Mg1 N4 Si1 Sr3 in Pnna
functional: r2SCAN
principal component of the electric field gradient at the magnesium site: -2.43 ×10²¹ V/m²
quadrupole asymmetry parameter for magnesium: 0.16
magnitude of the Mg quadrupole coupling constant: 11.7 MHz
highest Mg NQR frequency: 3.49 MHz
principal component of the electric field gradient at the silicon site: -1.56 ×10²¹ V/m²
quadrupole asymmetry parameter for silicon: 0.43

CaZn10Al2 in Fmmm
functional: r2SCAN
width of the energy range where the principal components of Re ε differ in sign: 0.00 eV
mean imaginary dielectric constant ε₂ due to interband transitions at wavelengths of 800 to 2500 nm: 74

CrPd6Au in P4/mmm
functional: r2SCAN
G: 52.3 GPa
tensile modulus: 142 GPa
Poisson's ratio ν: 0.36
calculated density: 12.2 g/cc
incompressibility K: 173 GPa
Ranganathan–Ostoja-Starzewski anisotropy index: 1.1

Cl1 F3 Sb1 in Pm
functional: r²SCAN+rVV10 shifted to the HSE06 gap
RI at 589 nm (vibration direction 19° from a): 1.65
index of refraction for b-polarized light (589 nm): 1.66
n at 589 nm along the indicatrix axis 27° from the crystallographic c axis: 1.84

Ir4 Pt1 in I4/m
functional: r2SCAN
remark: metallic, and in good metals electrons carry most of the heat
bulk modulus divided by modulus of rigidity: 1.77
longitudinal wave speed cL: 5.29 km/s
transverse sound velocity: 3.00 km/s
average elastic wave velocity vm: 3.34 km/s
characteristic Debye temperature Θ: 409 K
theoretical minimum κL: 1.1 W m⁻¹ K⁻¹

Cr1 Ti1 in P63/mmc
functional: r2SCAN
reflectance at 450 nm: 54 %
reflectance at 550 nm: 57 %
reflectance at 633 nm: 56 %
reflectance at 650 nm: 57 %

Ir4 Ni1 in R-3m
functional: r2SCAN
absorption cross section per unit volume of a small sphere in water from 400 to 700 nm: 7.9 μm²/μm³
absorption cross section per unit volume of a small sphere in water from 700 to 1350 nm: 1.8 μm²/μm³

Co1 Ga1 Ni1 Sc1 in F-43m
functional: r2SCAN
interband part of Im ε(ω) at a photon energy of 3 eV: 9.6
interband part of Im ε(ω) at a photon energy of 5 eV: 12

Ge4 Ir1 La2 Rh3 in P-4m2
functional: r2SCAN
principal component of the electric field gradient at the lanthanum site: -6.57 ×10²¹ V/m²
quadrupole asymmetry parameter for lanthanum: 0.10
magnitude of the La quadrupole coupling constant: 32.7 MHz
highest La NQR frequency: 7.01 MHz

Al5 Ir1 in I4/mcm
functional: r2SCAN
calculated electronic band gap Eg with SOC included: 0.00 eV

Cs1 F6 Rb1 Rh1 in P3m1
functional: r2SCAN
site-averaged Rh spin moment (incl. induced contributions): 1 μ_B

Mg6Pd2Au in P42/mnm
functional: r2SCAN
avg. Bader charge (Mg): 1.43 e
avg. Bader charge (Pd): -3.15 e
avg. Bader charge (Au): -2.26 e

Ca2Cu3ZnSn4 in P-4m2
functional: r2SCAN
reflectance at 450 nm: 51 %
reflectance at 550 nm: 44 %
reflectance at 633 nm: 48 %
reflectance at 650 nm: 49 %

Np1 O4 Tl1 in C2/c
functional: r²SCAN shifted to the HSE06 gap + spin-orbit coupling
direct absorption onset at α = 1 μm⁻¹: 2.80 eV
calculated onset energy in excess of the band gap Eg: 0.06 eV
direct absorption onset at α = 10 μm⁻¹: 3.31 eV
optical absorption coefficient for vertical transitions at a wavelength of 589 nm: 0.00 per μm
photovoltaic efficiency limit of a 0.5 μm film from direct optical transitions: 6.9 %

Ni2 Sr1 Zn1 in R3m
functional: r2SCAN
NN Ni–Ni separation: 2.39 Å
nearest-neighbour bond length d(Ni–Zn): 2.41 Å
nearest-neighbour bond length d(Sr–Ni): 2.97 Å

Cu2 Ge1 Se4 in I-42m
functional: r2SCAN
elastic stiffness constant C11: 44.4 GPa
elastic stiffness constant C12: 32.2 GPa
elastic stiffness constant C13: 40.7 GPa
elastic stiffness constant C33: 60.2 GPa
elastic stiffness constant C44: 18.8 GPa
elastic stiffness constant C66: 17.9 GPa